Computed values

CoO₄Pd (space group P2/m) by DFT (r2SCAN) -> mass density 6.72 g/cm^3, energy above the lowest-energy combination of other phases 42 meV/atom, E_coh 4.10 eV per atom, density of states at the Fermi level 0.39 per eV per atom
CaFe₂S₄ (space group P2₁/c) by DFT (r2SCAN) -> mass density 2.94 g/cm^3, energy above the lowest-energy combination of other phases 36 meV/atom, E_coh 4.37 eV per atom